RPBE + transition-state theory with a kT/h prefactor run on N DB (backed by 2 Si) near the Si(001)/nitrided SiO2 interface, 1.9 Å into the amorphous SiO2 from interface 2, total charge 0, reaction: N-H + H′2 → N-H′ + HH′ (remark: one path at one site in one model; the same calculation in HSE06 missed its lab check) finished: log10 k_f (k_f in s⁻¹, ZPE-corrected) at 125 °C = -31.5, log10 k_f (k_f in s⁻¹, ZPE-corrected) at 400 °C = -13.1, zero-point-corrected log10 of the reverse reaction rate in s⁻¹ at 125 °C = -31.4, zero-point-corrected log10 of the reverse reaction rate in s⁻¹ at 400 °C = -13.1
RPBE + transition-state theory with a kT/h prefactor run on near-interface Si dangling bond with three Si neighbours in HfO2/SiO2/Si(001), 0.6 Å into the Si from interface 4, the lower (001) face of Si against SiO2, total charge 0, reaction: Si• + H2O → Si-OH + H (remark: one path at one site in one model; the released atom ends up bonded, not free; not checked against measurements) finished: log10 k_f (k_f in s⁻¹, ZPE-corrected) at 125 °C = 2.1, log10 k_f (k_f in s⁻¹, ZPE-corrected) at 400 °C = 6.7, zero-point-corrected log10 of the reverse reaction rate in s⁻¹ at 125 °C = 4.8, zero-point-corrected log10 of the reverse reaction rate in s⁻¹ at 400 °C = 8.4